First-principles data

Crystal  Symmetry  Case  Method  Atomic volume [Å^3/atom]
Ti2Pt2Ni2InAl  P-4m2  at 3 GPa  vdW-DF3-opt2  14.4